DFT results

* V2SiAs (P-6m2, #187): DFT (PBEsol) volumetric mass density 6.15 g/cm3, DOS at EF 0.78 per eV per atom
* MgGa2N2 (P3m1, #156): r2SCAN meta-GGA volumetric mass density 5.00 g/cm3, formation energy with respect to competing phases 112 meV atom⁻¹, cohesive energy Ec 3.94 eV atom⁻¹
* PbPoSe3 (R3m, #160): r2SCAN+rVV10 volumetric mass density 7.41 g/cm3, formation energy with respect to competing phases 49 meV atom⁻¹, cohesive energy Ec 3.03 eV atom⁻¹
* Ca2Y2OsIr7 (R3m, #160): r2SCAN meta-GGA volumetric mass density 13.93 g/cm3, formation energy with respect to competing phases 14 meV atom⁻¹, cohesive energy Ec 6.49 eV atom⁻¹, DOS at EF 0.56 per eV per atom
* CaHf3S6 (R-3, #148): r2SCAN+rVV10 volumetric mass density 5.59 g/cm3, formation energy with respect to competing phases 24 meV atom⁻¹, cohesive energy Ec 5.99 eV atom⁻¹, DOS at EF 0.34 per eV per atom
* Sc3P2S (P63/mmc, #194): r2SCAN meta-GGA volumetric mass density 3.41 g/cm3, formation energy with respect to competing phases 15 meV atom⁻¹, cohesive energy Ec 5.52 eV atom⁻¹, DOS at EF 0.24 per eV per atom
* Li9Al10O19 (R3): r2SCAN meta-GGA volumetric mass density 3.35 g/cm3, formation energy with respect to competing phases 83 meV atom⁻¹, cohesive energy Ec 5.61 eV atom⁻¹
* Be2B2O5 (C2, #5): r2SCAN meta-GGA volumetric mass density 3.21 g/cm3, cohesive energy Ec 6.45 eV atom⁻¹
* Pd4Cu5 (I4/mmm, #139): r2SCAN meta-GGA volumetric mass density 10.44 g/cm3, formation energy with respect to competing phases 42 meV atom⁻¹, cohesive energy Ec 4.07 eV atom⁻¹, DOS at EF 0.48 per eV per atom
* ThTiO4 (I41/a, #88): r2SCAN meta-GGA volumetric mass density 7.27 g/cm3, formation energy with respect to competing phases 17 meV atom⁻¹, cohesive energy Ec 7.41 eV atom⁻¹
* Lu3O4F (C2/c, #15): r2SCAN meta-GGA volumetric mass density 9.13 g/cm3, formation energy with respect to competing phases 189 meV atom⁻¹, cohesive energy Ec 6.93 eV atom⁻¹
* TaNiB2 (Pnma, #62): r2SCAN meta-GGA volumetric mass density 11.46 g/cm3, formation energy with respect to competing phases -49 meV atom⁻¹, cohesive energy Ec 6.92 eV atom⁻¹, DOS at EF 0.21 per eV per atom [experimental value: TaNiB2 (phase not stated): density 10.1 g/cm³]